Computed values

LDA predicts that the $\mathrm{Sn_{Sb}}$ defect (site 4 of 4) in Sb$_{4}$Te$_{3}$ [C2/m, No. 12] (1 in every 24 substituted) has a ΔE$_{sub}$ of -0.26 eV.
HSE06 gives the (11-20) surface of CsKCd2P2 [P-3m1] (6.6 Å film) an electron affinity of 2.76 eV.